Task: estimate the WC result for VCrPt₆ (P4/mmm, No. 123).
Answer: density of electronic states g(E) within roughly 0.2 eV on either side of the Fermi level 0.971 states/eV per atom, spin polarization P close to the Fermi level 51.90 % and largest local magnetic moment (spin contribution) 3.218 Bohr magnetons

Task: estimate the r2SCAN meta-GGA result for Ti₆CoAg (I4/mmm, No. 139).
Answer: density of electronic states g(E) within roughly 0.2 eV on either side of the Fermi level 1.025 states/eV per atom